Simulation summary

According to ωB97M-V//PBE0-D3(BJ), the gas-phase reaction La(iPr-fmd)3 + H2O → La(OH)(iPr-fmd)2 + HiPr-fmd (iPr-fmd: N,N'-diisopropylformamidinato) (remark: not checked against measurements; the saddle lies below the separated products; the reactants first form a complex; the barrier from the reactants' complex may be much higher) has a Δ‡H (one step, 298 K, from separated reactants) of -59.6 kJ/mol, a ΔG‡ (298 K, 1 bar), one step, relative to separated reactants of -11 kJ/mol, a ΔG‡ (500 K, 1 bar), one step, relative to separated reactants of 21 kJ/mol and a ΔG‡ (700 K, 1 bar), one step, relative to separated reactants of 53 kJ/mol.